[PBE+U] rhombohedral Co₂InAsO₆ (space group R3): largest spin moment on one atom = 2.690 μB
[DFT (PBEsol)] tetragonal BaLaCo₂O₆ (space group P4/mmm), biaxially strained by +2% in the (001) plane (remark: doubtful): largest spin moment on one atom = 1.712 μB
[PBE+D3(BJ)] tetragonal CdSnO₂ (space group P4mm), at the lattice parameters of ZnSnO₂: mean distance to the nearest neighbour = 2.195 Å, mean distance from the Cd site to its 4 nearest neighbours = 2.231 Å
[DFT (PBE)] tetragonal CSi₃ (space group P4̄m2), at 3 gigapascals: change in volume = -2.293 %
[RPBE] MoSe2, sheet, -0.5% biaxial strain in its plane: ionization potential = 5.21 eV
[MACE-MPA-0 (machine-learned potential)] Pt2PdNiSi4 (space group Pm), +1% biaxial strain in the (100) plane: energy relative to the unstrained cell = 2.118 meV/atom, mean in-plane stress, positive in tension = 2.336 GPa
[SevenNet-l3i5 (machine-learned potential)] Hg2SeTe (space group R3m) (remark: without LO-TO splitting): top optical phonon = 150 cm⁻¹
[DFT (LDA)] hexagonal K₅SeCl₃ (space group P6̄2m) (remark: doubtful): hole mass (harmonic mean over directions) = 1.242 m_e
[DFT (PBE)] Mo2Pd2NiSi4 (space group P3m1) (remark: doubtful: it includes the strain energy of another functional's geometry): energy of formation = -0.02 eV per atom
[PET-OMAD-S (machine-learned potential)] trigonal Cs₃BiSbBr₉ (space group P3m1): energy of formation = -1.35 eV per atom
[DFT (r2SCAN)] rhombohedral CsKClI (space group R3m): mean electron mass = 0.40 electron masses
[PET-OMat-S (machine-learned potential)] rhombohedral ScNbCo₂Bi₂ (space group R3m): elastic constant C44 = 72.19 GPa, Poisson's ratio (Hill average) = 0.258, longitudinal speed of sound in a polycrystal = 4.487 km/s, transverse speed of sound in a polycrystal = 2.562 km/s, elastic Debye temperature = 315.5 K